According to r2SCAN ΔSCF on r2SCAN+rVV10 geometries, a surface Ta atom (bonded to 5 O, and to Br of the adsorbate; 1.9 Å below the adsorbate-free surface's top heavy atom) beside reacted HBr (split into Br (on Ta) and H (on O)) on amorphous Ta2O5 with a surface OH density of 4.7 nm⁻² (adsorption density 0.79 nm⁻²) (remark: its lab check passed, but had no case like this; one small patch, and a learned potential made the glass; the surface is metastable, as it has a lower form; its calibration, in a metal, may not carry over; other products may be lower; less sure for a transition metal in a compound) has a binding energy E_b of the tantalum 4f7/2 level with respect to the vacuum level of the surface without adsorbates (calibrated to one measured line) of 31.07 eV.
According to HISS, interstitial H near the interface of ZrO2/SiO2 on Si(001) (interface 2 (first one between SiO2 and ZrO2), 0.7 Å into a-SiO2, bonded to 1 O (charge +1) or 2 Zr (charge -1)) (remark: one site in one model; its depth differs with its charge; the same calculation in HSE06 missed its lab check) has an E_t − E_v (+1/-1), Si of 0.72 eV.
At the HSE level, a regular Si-Si bond with an added H atom near the SiO2/Si0.75Ge0.25(001) interface, Si0.75Ge0.25 strained to Si (distance from interface 1 into the Si0.75Ge0.25: 1.6 Å) (remark: one site in one model; its depth differs with its charge) shows a net spin polarization N↑ − N↓ in charge state -1 of 0.00 Bohr magnetons, a shortest bond length of the H atom, to Si, charge state -1 of 1.528 Å and a q_IAO(H), charge state -1 of -0.21 e.
According to RPBE//rev-vdW-DF2, the reaction HCOOH* → HCOO* + H* on Ir(111) precovered with 7.8 Cl per nm² (1.03 nm² cell) (remark: the search may have missed a lower arrangement of the layer) has an activation energy from the adsorbed reactant of 1.92 eV, an E_TS − E(separately adsorbed products) of 0.83 eV and an E_TS − E(gas-phase reactant) of 1.98 eV.
According to r2SCAN + one-dimensional multiphonon theory with HSE06 coupling, Si-site Ag (Ag_{Si}) in zinc-blende GeSi (ordered-alloy cell, N↑ − N↓ equivalent to 1 μB with defect charge 0 and 2 μB with defect charge -1) (remark: the spin is unsure; the carrier changes its orbital on the way; such values missed their lab check badly, and real capture can be far faster) has a direct multiphonon-emission cross section for conduction-band electron capture at 300 K, q = 0 of 3.4e-23 cm².
At the HSE level, a V_O–Cl pair near the monoclinic HfO2(001)/amorphous SiO2 heterointerface (0.7 Å from interface 1, on the monoclinic HfO2 side) (remark: one site in one model) shows a net spin polarization N↑ − N↓ in charge state -1 of 0.00 Bohr magnetons, a shortest bond length of the Cl atom, to Hf, charge state -1 of 2.377 Å and a q_IAO(Cl), charge state -1 of -0.20 e.
According to G0W0@r2SCAN + r2SCAN+rVV10 relaxation energies, Sb-site Br (Br_{Sb}) in cubic GaSb (remark: an unsure finite-size correction; spin-orbit coupling matters here, and is left out; not converged with the cell's size; not checked against measurements) has a transition level ε(+2/+1) measured from the VBM of 0.60 eV.
According to r²SCAN, H_i near the a-Y2O3/a-SiO2 interface (d = 5.6 Å into a-Y2O3 (interface 2), coordination 1 O + 1 Y for charge +1 and 4 Y for charge -2) (remark: one site in one model; one charge is only metastable; the glass itself may hold the carrier; its depth differs with its charge; the same calculation in HSE06 missed its lab check) has a (-1/-2) charge transition level above the a-Y2O3 VBM of 4.63 eV.
At the optB88-vdW//rev-vdW-DF2 level, SiH2Cl2 adsorbate on CoSi2(111) (Si termination) precovered with diisopropyl-diazabutadiene at 0.7 nm⁻² (1.49 nm² cell, iPr-dad: 1,4-diisopropyl-1,4-diazabutadiene) (remark: the same calculation in rev-vdW-DF2 missed its lab check on clean surfaces; the clean surface's cell may differ in width) shows a ΔΔE_ads vs. clean surface (positive = weaker binding) of -0.12 eV.
According to r2SCAN+rVV10, Y/Nb-substituted SrZrO3 in the perovskite structure (1 Zr-site Y and 1 Zr-site Nb per 8 f.u.) (lowest in energy of the arrangements tried, relaxed to σ_ij = 0, P-1 space group) (remark: not checked against measurements) has an avg. bond distance for Y of 2.214 Å, a shortest Y–ligand distance of 2.194 Å, an Y-site ECoN of 6, a max. Y displacement from ideal site of 0.00 Å and a max. O displacement from ideal site of 0.55 Å.
According to PBEsol ΔSCF on HSE06 geometries, an added O atom (bonded to 2 Zn at 1.98 to 2.01 Å and 2 In at 2.13 to 2.29 Å; 0.8 Å into the amorphous In3GaZn2O8 from the interface) at interstitial O (charge -2; 0.8 Å into the amorphous In3GaZn2O8 from the interface) in a stack of amorphous HfO2 on an amorphous In3GaZn2O8 substrate (remark: atoms' shifts narrowly missed their lab check; one small model of the interface; includes a wider rearrangement of the stack) has an O 1s CLS vs. mean BE inside defect-free a-In3GaZn2O8 of -0.60 eV, an initial-state term of the O 1s XPS chemical shift, measured from the mean peak position within the amorphous In3GaZn2O8 layer of the model without the defect of -0.41 eV and an O 1s final-state shift, referenced to the mean peak position in the interior of the pristine amorphous In3GaZn2O8 of -0.19 eV.
According to transition-state theory with Eckart tunneling on PBE0-D3(BJ)//ωB97X-D3(BJ), the reaction of SiF4 with PH3 to form PH2SiF3 and HF in the gas phase (remark: the same calculation in ωB97M-V missed its lab check on rates) has a log10 of the high-pressure-limit rate constant (cm³ molecule⁻¹ s⁻¹) at 100 °C of -42.9, a log10 of the high-pressure-limit rate constant (cm³ molecule⁻¹ s⁻¹) at 200 °C of -36.6, a log10 of the high-pressure-limit rate constant (cm³ molecule⁻¹ s⁻¹) at 300 °C of -32.4 and a log10 of the high-pressure-limit rate constant (cm³ molecule⁻¹ s⁻¹) at 400 °C of -29.4.
At the DD-RSH-CAM level, Au on Ce's site in ceria (CeO2) (remark: spin-orbit coupling matters here, and is left out; less sure for a partly filled d or f shell; r2SCAN misplaces the host's 4f levels; a lower state may be missing) shows a transition level ε(-1/-3) measured from the VBM of 3.31 eV and a transition level ε(-1/-3) measured down from the CBM of 1.83 eV.
At the ωB97M-V/SMD//B3LYP-D4 level, the aqueous cleavage of the Ge-Si bond of GeH(SiH3)2-SiH3 (a cluster model of SiGe) by F⁻ with NH4⁺ (3 further explicit waters, etchant at 1 mol/L, its parts already together, direct path with no adduct) (remark: this method missed its lab check; ωB97M-V's barriers for Ge and SiGe are far above those from measured etch rates) shows an activation free energy at 25 °C (largest rise from the reactants or any earlier minimum) of 174.7 kJ mol⁻¹ and a log10(k_Eyring/s⁻¹) per bond at 25 °C with 1 mol/L pre-associated etchant of -17.8.
According to r2SCAN+rVV10, the band of the rock of CH3 bonded to Si (the 3rd highest in wavenumber of 3 such; one mode per cell) at the reacting site after the step N-H* + SiMe3(NMe2) → N-SiMe3* + HNMe2 on (2×1)-reconstructed Si(100) surface with each dimer capped by one NH2 and one H and all NH2 on the same side of the row (1.2 nm² supercell) (remark: not checked against measurements; the product may have lower forms) has an IR intensity per cell with the field normal to the surface of 0.0 km/mol.
According to r2SCAN ΔSCF on r2SCAN+rVV10 geometries, a surface Hf atom (bonded to 6 O, and to F of the adsorbate; 4.0 Å below the adsorbate-free surface's top heavy atom) beside reacted ClF3 (split into ClF2 (on Hf) and F (on Hf)) on a-HfO2 (6.7 F/nm²) (adsorption density 0.84 nm⁻²) (remark: its lab check passed, but had no case like this; one small patch, and a learned potential made the glass; the surface is metastable, as it has a lower form; other products may be lower; less sure for a transition metal in a compound) has a hafnium 4f7/2 core-electron binding energy shift (ΔCEBE) from the same level in the substrate of 0.01 eV, an initial-state Hf 4f7/2 chemical shift referenced to the substrate signal of -0.06 eV and a final-state (screening) contribution to the Hf 4f7/2 binding energy shift from the substrate line of 0.07 eV.
At the ωB97M-V/SMD//B3LYP-D4 level, the aqueous cleavage of the Ta-N bond of TaO(OH)2-NHTaO(OH)2 (a cluster model of the oxidised surface of a nitride of Ta) by OH⁻ (3 further explicit waters, etchant at 1 mol/L, hydrolysis) (remark: this method missed its lab check; includes the metal's uptake of water; the metal may hold too few waters; forms with a further bridge, which can be much lower, were left out) shows a ΔG(separated reactants → reactant complex) at 25 °C of -176.7 kJ mol⁻¹, a free energy barrier to Ta–N bond breaking measured from the isolated reactants at 25 °C of -134.7 kJ mol⁻¹ and a ΔG of the product complex vs. separated reactants (25 °C) of -210.2 kJ mol⁻¹.
At the r2SCAN+rVV10 level, Ho-substituted polar orthorhombic ZrO2 with Ho on 12.5% of cation sites and 3.12% of the O sites vacant to compensate it (no applied stress, random alloy modelled by one Zr28Ho4O62 SQS, single-domain, axis convention: 1 the longest axis, 3 parallel to P on the fluorite-referenced branch) (remark: a more distorted form of the stress-free polar phase is lower) shows a frozen-ion piezoelectric stress coefficient e33 of 0.55 C/m2, an internal-relaxation part of the piezoelectric stress coefficient e33 of -1.62 C/m2 and a clamped-ion elastic stiffness constant c33 of 413 GPa.
According to HSE06 on r2SCAN geometries, a Ga atom (bonded to 5 O; 3.68 Å from the defect) at an O vacancy (charge 0; the missing O was bonded to 1 In and 2 Ga; nearest metals Ga at 1.5 Å, In at 1.5 Å, Ga at 2.5 Å, Ga at 3.3 Å and In at 3.4 Å) in amorphous In-Ga-O with In:Ga = 1:2 (remark: such values missed their lab check; a learned potential made the glass) has a C_Q (e²qQ/h) of ⁷¹Ga of 11.1 MHz.
At the r²SCAN level, In-substituted polar orthorhombic HfO2 with In on 6.25% of cation sites and 1.56% of the O sites vacant to compensate it ((111) film, -2% biaxial strain, Hf30In2O63 SQS cell, homogeneous polarization switching via Pbcm with O crossing the cation planes) (remark: not checked against measurements) shows a polarisation switching barrier of 171.9 meV per formula unit, an energy difference between the reversed and initial states at fixed dopant positions of 9.4 meV per formula unit and a P_s along c (ΔP/2) of 68.1 μC/cm².
According to HSE06 ΔSCF on r2SCAN+rVV10 geometries, a C atom (in C3H9Si; bonded to 3 H and Si; one of 3 alike) of reacted SiMe3Cl (split into C3H9FSi (with F from the slab, with no bond to the surface) and Cl (on In)) on fluorinated bixbyite In2O3(111), with 3.4 bridging F per nm² (coverage 0.56 per nm²) (remark: its lab check passed, but had no case like this; other products may be lower) has a binding energy E_b of the carbon 1s level with respect to the vacuum level of the surface without adsorbates (calibrated to one measured line) of 289.88 eV.
According to HSE, the complex formed by Ge-site Y and Ge-site Y (Y_{Ge}–Y_{Ge}) in alpha-quartz GeO2 (charge -1, spin 1/2, about C1 symmetry, nucleus: Y with 6 O at 2.10 to 2.91 Å, part of the defect, 6.58 Å from the atom with the most spin) (remark: this charge is never the stable one) has a spin density integrated over the atom's Voronoi cell of 0.000 electrons.
At the ωB97M-V/SMD//B3LYP-D4 level, the second transition state in the aqueous cleavage of the Zn-O bond of Zn(OH)(H2O)2-OIn(OH)2(H2O) (a cluster model of an oxide of In, Ga, Zn or Sn, such as IGZO or ITO) by H3PO4 (3 further explicit waters, etchant at 1 mol/L, a path on which the metal first binds the new group; at this point: Zn-O breaks and H transfer) shows a Zn-O Wiberg bond order (bond to the leaving group) of 0.04, an IAO net charge q(Zn) of the central atom of 1.55 e and an IAO-derived partial atomic charge on the O being displaced of -0.95 e.
According to r2SCAN with half a core hole, an O atom (neighbours Ga at 1.84 Å (which has 4 O), Zn at 2.00 Å (4 O), In at 2.14 Å (6 O), In at 2.36 Å (6 O)) in amorphous indium gallium zinc oxide with an atomic ratio of In:Ga:Zn = 2:1:3 (melt-quench model no. 5, without defects, 1 eV smearing, energy calibration from the experimental ZnO peak position) (remark: such values missed their lab check; a learned potential made the glass) has an onset energy of the oxygen K-edge NEXAFS spectrum at the 0.25 Mb level of 532.19 eV, a centroid energy of the O K-edge absorption spectrum between 528 and 548 eV of 538.70 eV, an energy position of peak 1 of 3 in the O K-edge X-ray absorption near-edge structure of 534.2 eV, an O K-edge XAS peak position (peak 2 of 3) of 537.6 eV and a photon energy at the 3rd of 3 O K-edge absorption maxima of 540.8 eV.